Computed values

| crystal | space group | case | method | remark | result |
|---|---|---|---|---|---|
| gaseous IrClBr | - | name: bromochloroiridium | binary-encounter-Bethe (BEB) theory on Hartree-Fock orbitals with an ωB97M-V threshold | not checked against measurements; Hartree-Fock's electronic state may differ from DFT's | total electron-impact ionization cross section at 10 eV 0.00389 Å²; total electron-impact ionization cross section at 12 eV 0.218 Å²; total electron-impact ionization cross section at 15 eV 1.70 Å²; total electron-impact ionization cross section at 20 eV 4.56 Å²; total electron-impact ionization cross section at 30 eV 8.24 Å²; total electron-impact ionization cross section at 50 eV 11.1 Å² |
| elementary step NH3* → NH2* + H* over Mo(110) in the presence of 1.1 adsorbed PhEt molecules per nm² | - | 1.75 nm² cell, PhEt: ethylbenzene | optB88-vdW//rev-vdW-DF2 | not checked against measurements | reaction energy (each species adsorbed separately) -0.85 eV |
| bare (100)-oriented Ge substrate with p(2×2)-ordered buckled dimers vs. an a-Al2O3 substrate with 7.2 surface OH groups/nm² | - | initial uptake of SiH2Cl2 with no inhibitor, under 10 Pa of precursor | transition-state theory on HSE06-D3(BJ)//r²SCAN+rVV10 (no better than guessing on published processes) | r2SCAN+rVV10 missed its lab check on sticking probabilities; first steps on ideal surfaces, not a film's selectivity; one patch of a glass that a learned potential made; the limits are for a further step that takes 1 s or no time; the slab has a lower form; this approach missed its lab check on selectivity; uptake on Al2O3 may be too high | lower limit of log10 of the uptake rate on bare Ge over that on Al2O3 (400 °C) -3.8; lower limit of log10 of the uptake rate on bare Ge over that on Al2O3 (500 °C) -5.1; lower limit of log10 of the uptake rate on bare Ge over that on Al2O3 (600 °C) -6.2; upper limit of log10 of the uptake rate on bare Ge over that on Al2O3 (400 °C) -2.1; upper limit of log10 of the uptake rate on bare Ge over that on Al2O3 (500 °C) -2.3; upper limit of log10 of the uptake rate on bare Ge over that on Al2O3 (600 °C) -2.4 |
| gaseous AlHMe⁻ | - | anion of: hydrido(methyl)aluminium | ωB97M-V//ωB97X-D3(BJ) | - | ground-state spin multiplicity 1 |
| interstitial H in non-crystalline Ga-Zn oxide of metal ratio Ga:Zn = 1:1 | - | site-averaged, Fermi level at the conduction band minimum (n-type limit), ½H2 reference | HSE06 (relaxed in HSE06) | a learned potential made the glass; not checked against measurements; some of its traps are shallow in r2SCAN, and may ionise in a larger cell | formation energy (charge -1) 0.32 eV |
| a-C:H (36% H) containing one added Ga atom | - | charge state 0, averaged over cells | r2SCAN | the glass is a bond-switching model; charge or spin leaves the guest in some cells | Bader charge of Ga (at the transition state of migration) 0.72 e; net spin moment (at the transition state of migration) 1 μB; distance from Ga to its nearest atom (at the transition state of migration) 1.75 Å; strain energy of the glass (at the transition state of migration) 3.07 eV |
| InGaZnO4 | P2/m | Ga on Zn's site next to N on O's site, Ga and Zn ordered in rows, charge +1, spin 1/2, on the O site with 2 Ga and 2 Zn at a mean 2.03 Å, about Cs symmetry, nucleus: In with 6 O at 2.14 to 2.22 Å, 3.22 Å from the atom with the most spin | DD-PBE0 on HSE06 geometries | - | quadrupole coupling eQVzz/h of ¹¹⁵In 136 MHz; net spin on the atom (in its Voronoi cell) -0.002 electrons |
| S-for-W substitution in a freestanding 2H-phase WS2 monolayer | - | - | r²SCAN+rVV10 | - | most stable charge with Fermi level in mid gap 0.00 e |
| monoclinic ZrO2(-111) hydroxylated to 4.5 bridged OH groups/nm² | - | Zr atom (in C9H17N2O3Zr; bonded to 2 N and 3 C, and to 2 O of the surface) of the adsorbed product of the step O-Zr(C5H5)(NMe2)2* + O3 → O-Zr(NMe2)2(C5H5O3)* (earlier: ZrCp(NMe2)3 binds at O-H and loses NMe2 as HNMe2), adsorbate coverage of 0.75 per nm² | r²SCAN on r²SCAN+rVV10 geometries | the product may have lower forms | Bader charge of Zr (ground state) 2.33 e; Bader charge of Zr (with the core hole, counting its charge) 2.23 e; adsorbate's gain of Bader electrons with the core hole (which overstates the charge transfer) 0.40 |
| H-passivated Si(001)-(2×1) with one C atom immediately below the reaction site | - | reaction H* + H* → H2(g) (recombinative desorption) at neighbouring atoms of two dimers in one row (Si-H and Si-H), slab model with a 2.36 nm² lateral cell | transition-state theory on r²SCAN+rVV10 | this method missed its lab check on barriers | log10 of the rate constant of crossing the barrier in s⁻¹ (400 °C) -6.0; log10 of the rate constant of crossing the barrier in s⁻¹ (600 °C) -1.5; log10 of the rate constant of crossing the barrier in s⁻¹ (800 °C) 1.3; log10 of the rate constant of crossing the barrier in s⁻¹ (1000 °C) 3.3 |
| one Sn interstitial in FSG (SiOF) with 7% F | - | charge state +1, averaged over cells | r2SCAN | the glass is a bond-switching model | Bader charge of Sn (at the transition state of migration) 0.90 e; net spin moment (at the transition state of migration) 1 μB; distance from Sn to its nearest atom (at the transition state of migration) 2.42 Å; strain energy of the glass (at the transition state of migration) 0.84 eV |
| gaseous ZrFCl | - | name: chlorofluorozirconium | binary-encounter-Bethe (BEB) theory on Hartree-Fock orbitals with an ωB97M-V threshold | not checked against measurements; its ionization threshold is unsure; Hartree-Fock's electronic state may differ from DFT's | total electron-impact ionization cross section at 8 eV 0.141 Å²; total electron-impact ionization cross section at 10 eV 0.571 Å²; total electron-impact ionization cross section at 12 eV 1.04 Å²; total electron-impact ionization cross section at 15 eV 2.14 Å²; total electron-impact ionization cross section at 20 eV 4.05 Å²; total electron-impact ionization cross section at 30 eV 6.46 Å² |